DFT results

According to RPBE, In at the fcc Cu Σ5 (310)[001] symmetric tilt GB (area per solute atom of 0.81 nm²) (remark: only its sign in r2SCAN was checked against measurements) has a Rice-Wang ΔW_sep per solute, most favorable free-surface site on either side of the fracture (< 0 embrittling) of -0.21 eV.

At the DFT (r2SCAN) level, B at the Σ5 (310)[001] symmetric tilt grain boundary in bcc Mo (one solute atom per 0.78 nm²) (remark: only its sign was checked against measurements) shows a Rice-Wang ΔW_sep per solute, most favorable free-surface site on either side of the fracture (< 0 embrittling) of 0.40 eV and a ΔW_sep (solute at its lowest-energy fracture-surface site) of 0.08 J m-2.

According to RPBE, H at the (10-12)[1-210] symmetric tilt grain boundary in hcp Ru (one solute atom per 0.69 nm²) (remark: only its sign in r2SCAN was checked against measurements) has a Rice-Wang ΔW_sep per solute, most favorable free-surface site on either side of the fracture (< 0 embrittling) of -0.77 eV.